TiVAs (100) [P4/nmm, tetragonal], slab thickness = 7.1 Å by MS0 → work function 3.9 eV
NiCuAl3 (11-20) [R3m, rhombohedral], slab thickness = 6.9 Å by mBEEF → work function 4.4 eV
Fe2NiGa [I4/mmm], (100) surface, 3.5 Å film by BEEF-vdW → work function 4.5 eV
W4MoS6Te4, S-site Br (Br_S) (site 2 of 6) in a sheet, 1 out of 18 by r2SCAN (remark: doubtful: the run may have ended in a false, metastable or unconverged electronic or spin state) → work function 3.6 eV
Ti6GaC (11-20) [R-3, rhombohedral], slab thickness = 3.9 Å by HSE06 → work function 3.5 eV
ZrMoN2 (010) [Pnma, orthorhombic], slab thickness = 6.1 Å by LDA → work function 3.5 eV
La2Cu2Ga [P4/mbm], (101) surface, 5.2 Å film by r2SCAN+D4 → work function 2.5 eV
Sc2Zn (100) [I4/mmm, tetragonal], slab thickness = 6.5 Å by HISS → work function 3.3 eV
Nb3N (100) [Pnma, orthorhombic], slab thickness = 8.2 Å by r2SCAN+SOC → work function 3.6 eV
Mg2YPd4Al (10-10) [R-3m, rhombohedral], slab thickness = 3.9 Å by r2SCAN → work function 3.5 eV
Ti6NiAs2, (10-10) film, about 12 Å thick (on the ordered crystal's own axes), with Hf for the outermost Ti by HSE06 (remark: doubtful) → work function 3.6 eV
fluorite-type AuGa2 (111), slab thickness = 7.0 Å by r2SCAN+rVV10 → work function 4.3 eV
NbRhCoGa (110) [F-43m, cubic], slab thickness = 10.7 Å by BEEF-vdW → work function 4.6 eV
WMo2Ge6 (010) [Immm, orthorhombic], slab thickness = 16.4 Å by optB88-vdW → work function 4.5 eV
WSi (101) [P4/nmm, tetragonal], slab thickness = 11.0 Å by HISS → work function 4.9 eV
Zr3ZnN (110) [Cmcm, orthorhombic], slab thickness = 9.5 Å by r2SCAN → work function 3.2 eV
LaPdSb2, slab model of the (100) surface, slab thickness of about 9 Å by PBEsol → work function 3.8 eV
CaMg5Ag2 (100) [Immm, orthorhombic], slab thickness = 5.4 Å by AM05 → work function 2.9 eV
TiNb2Mo3 [Amm2], (010) surface, 4.6 Å film by AM05 → work function 4.1 eV
RbK2Bi (11-20) [P-6m2, hexagonal], slab thickness = 9.3 Å by PBEsol (remark: doubtful) → work function 2.7 eV
TaRuRhGa [I-4m2], (100) surface, 4.1 Å film by TM → work function 4.5 eV
TiTaMoIr, slab model of the (110) surface, slab thickness of about 9 Å by HISS+SOC → work function 4.8 eV
Y3PTe2, (10-10) film, about 11 Å thick (on the ordered crystal's own axes) by HSE06 → work function 3.4 eV
Au13Cu2 (100) [P-1, triclinic], slab thickness = 9.9 Å by WC → work function 5.1 eV